When Rh on Si's site in GeSi3 (P-4m2) (an ordered alloy, on the 1c site with 4 Si neighbours at a mean 2.36 Å) is calculated with r2SCAN with HSE06 band edges (remark: unreliable, as a larger cell changes the relaxation energy greatly; this method missed its lab check on levels), the lattice relaxation energy for hole capture by the 0 charge state is 0.20 eV and the average phonon energy ⟨ħω⟩ for hole trapping at a defect of charge 0 is 29 meV. We ran harmonic transition-state theory on r2SCAN+rVV10//rev-vdW-DF2 on the conversion of N$_{2}$H$_{4}$* + Cl* to NH$_{2}$NH* + HCl* on the N termination of ε-TaN(10$\bar{1}$1) (remark: the same calculation in rev-vdW-DF2 missed its lab check on barriers; probably too high; only an estimate, as no saddle converged; a reactant or product has no intact minimum) and found that its log10 of the forward rate constant in site⁻¹ s⁻¹ at 200 °C and unit coverages is -5.0, its log10 of the forward rate constant in site⁻¹ s⁻¹ at 300 °C and unit coverages is -1.4 and its log10 of the forward rate constant in site⁻¹ s⁻¹ at 400 °C and unit coverages is 1.1. When the gas-phase ion-pair dissociation e⁻ + SFCl → SCl⁺ + F⁻ + e⁻ is calculated with PBE0-D3(BJ)//ωB97X-D3(BJ) (remark: not checked against measurements), the 0 K thermochemical threshold energy is 9.74 eV. We ran rev-vdW-DF2//r2SCAN+rVV10 on HI adsorbed on hydroxylated anatase TiO$_{2}$(001) with 4.7 × 10¹⁴ terminal OH per cm² (coverage 0.78 per nm², reacted: split into I (on Ti) and H (on O), 1 I-H bond opened) (remark: not checked against measurements; the real surface's reconstruction is left out; other products may be lower) and found that its reactive adsorption energy from the gas (negative if exothermic) is -0.69 eV. We ran ωB97X-D3(BJ) on the gas-phase insertion IrCl3 + SiH2 → Ir(SiH2Cl)Cl2 and found that its distance between the Ir and Cl atoms of the reacting bond in the first reactant is 2.18 Å, its Ir-Cl Mayer BO (reacting bond, reactant 1) is 1.14 and its first reactant's Hirshfeld charge on iridium is 0.28 e. When (Zn, Hf)-codoped w-GaN with Zn on 8.33% and Hf on 8.33% of cation sites ((0001) film at 0% biaxial strain, one quasi-random Ga40Zn4Hf4N48 cell, single domain) is calculated with r2SCAN+rVV10, the clamped-ion piezoelectric constant e33 is -0.90 C/m², the internal-strain contribution to the piezoelectric constant e33 is 2.09 C/m² and the clamped-ion C33 is 431 GPa. When the wurtzite polymorph of AlN with P substituting for 2.08 of every 100 anions (stress-free, Al48PN47 cell) is calculated with DFT (PBEsol) (remark: the same calculation in HSE06 missed its lab check), the computed band gap (counting any defect levels) is 3.4 eV. We ran r2SCAN+rVV10//rev-vdW-DF2 on the reaction Ru(dmbd)(CO)3* + O* → Ru(CO)3* + CH3C(CH2)C(CH2)(CH3)O* on Ru(0001) (dmbd: 2,3-dimethylbutadiene) (remark: this method puts whole depositions too far uphill; a ligand is bound by another atom than usual) and found that its energy of reaction with all species adsorbed separately is 0.83 eV. We ran r2SCAN+rVV10//rev-vdW-DF2 on the reaction Al(iPr-amd)I* → AlI* + iPr-amd* on Al/Co-terminated CoAl(110) (iPr-amd: N,N'-diisopropylacetamidinate) (remark: this method puts whole depositions too far uphill; a bond is so stretched that an adsorbate may be little more than its pieces; the slab's lower magnetic state isn't used) and found that its energy of reaction with all species adsorbed separately is 1.03 eV. When an In atom (bonded to 5 O; 3.38 Å from the defect) at an O vacancy (charge +2; the missing O was bonded to 3 In and 1 Zn; nearest metals In at 2.4 Å, In at 2.4 Å, In at 2.4 Å, Zn at 2.9 Å and In at 3.2 Å) in a-InGaZnO (In:Ga:Zn = 3:1:2) is calculated with DFT (r2SCAN) (remark: not checked against measurements; a learned potential made the glass; without the cell's charged background, about 0.2 eV higher per unit of positive charge; with the core hole its sign may differ), the initial-state In 1s core-level shift (CLS) from the mean In binding energy in the defect-free film is -0.10 eV and the initial-state In 1s core-level binding energy shift relative to the same atom in the defect-free structure is 0.04 eV. When HfO$_{2}$:Lu (Pca2₁, 6.25% cation-site substitution, 1.56% of O sites vacant for charge balance) (stress-free, one quasi-random Hf30Lu2O63 cell, uniform polarization reversal with the polar and spacer layers swapping roles) is calculated with r2SCAN+rVV10 (remark: not checked against measurements; another path to the same state is lower), the ferroelectric switching barrier is 99.9 meV per formula unit. When the reaction O-H* + MoCp2H2 → O-MoH2(C5H5)* + CpH (with that O pulled off the surface; MoCp2H2 = bis(cyclopentadienyl)dihydridomolybdenum) on Cu2O(100) with 5.6 bridging OH per nm² (a model of copper's native oxide) (1.43 nm² cell, gas at 10 Pa) is calculated with transition-state theory on optB88-vdW//r2SCAN+rVV10 (remark: r2SCAN+rVV10 missed its lab check on sticking probabilities; other bonds change too; with estimated vibrations), the log10(r$_{net}$ / s⁻¹) per site at 150 °C, competing reactions neglected is -11.2, the log10(r$_{net}$ / s⁻¹) per site at 250 °C, competing reactions neglected is -9.3, the log10(r$_{net}$ / s⁻¹) per site at 350 °C, competing reactions neglected is -8.0 and the log10(r$_{net}$ / s⁻¹) per site at 450 °C, competing reactions neglected is -7.0. When gaseous GaCl2(PH3) (name: dichloro(phosphine)gallium) is calculated with ωB97X-D3(BJ), the net atomic charge of gallium in the Hirshfeld scheme is 0.24 e, the Hirshfeld net atomic charge on each chlorine is -0.27 e, the net charge on coordinated phosphine from Hirshfeld population analysis is 0.29 e, the Hirshfeld atomic spin population of gallium is 0.69, the Hirshfeld ρ$_{s}$ per Cl atom is 0.11 and the Hirshfeld spin population on the PH₃ ligand is 0.10. We ran vdW-DF2 on BuSH adsorbed on bare Ir(111) (coverage 0.98 per nm², intact) and found that its shortest bond length between an S atom of the adsorbate and an Ir atom of the surface is 2.43 Å. When Rh(PF$_{3}$)$_{2}$* decomposition to Rh(PF$_{3}$)* + PF$_{3}$* on an Si-terminated MnP-type RhSi(011) slab with axes labelled so that b < a < c is calculated with rev-vdW-DF2 (remark: this method puts whole depositions too far uphill), the energy of reaction with all species adsorbed separately is 0.59 eV. When a Zn atom (bonded to 4 O; 2.01 Å from the defect) at an O vacancy (charge +2; the missing O was bonded to 2 Ga and 1 Zn; nearest metals Zn at 2.0 Å, Ga at 2.2 Å, Ga at 2.3 Å, Ga at 2.5 Å and Ga at 3.3 Å) in a-InGaZnO (In:Ga:Zn = 2:1:1) is calculated with DFT (r2SCAN) (remark: such values missed their lab check; a learned potential made the glass), the ⁶⁷Zn quadrupole coupling constant (C_Q) is 25.3 MHz and the asymmetry η$_{Q}$ of the quadrupole coupling tensor is 0.40.